Computed values

formula	space group	system	theory	remark	result
pair of neutral Si and Ba atoms in vacuum	-	for the lowest-energy unrestricted determinant found	scalar-relativistic r2SCAN	-	net number of unpaired spins (0.6 Å apart) 2; net number of unpaired spins (0.7 Å apart) 4; net number of unpaired spins (0.8 Å apart) 4; net number of unpaired spins (0.9 Å apart) 4; net number of unpaired spins (1 Å apart) 4; net number of unpaired spins (1.1 Å apart) 0.00
gas-phase dissociative ionization e⁻ + TeH(NEtMe) → TeH + NEtMe⁺ (rearranged) + 2 e⁻	-	-	PBE0-D3(BJ)//ωB97X-D3(BJ)	not checked against measurements	thermochemical threshold energy at 0 K 6.85 eV
a-SiO₂ with 4.1 Si-CH₃ groups/nm²	-	etch step (*O)2Si(CH3)2 + HF(g) + H2O(g) → (*O)SiF(CH3)2 + *OH + H2O(g) (HF breaking the Si-O back bond, with H2O as the proton's relay), 1.45 nm² slab cell, reaction at the Si with starting bonds of 1.64 and 1.65 Å to O and 1.84 and 1.85 Å to C, of which the 1.65 Å one is cleaved	HSE06-D3(BJ)//r2SCAN+rVV10 with a CCSD(T) cluster correction	r2SCAN+rVV10 missed its lab check on barriers; may include the release of crowding strain; one patch of a glass that a learned potential made; one site of one small amorphous model	transition-state energy (relative to the separated reactants) 0.55 eV; reverse barrier (from the adsorbed products) 1.31 eV
cubic Sc₂O₃	Ia3̄, cubic	point defect B(O)	r2SCAN	-	unpaired electrons (charge -3) 0.0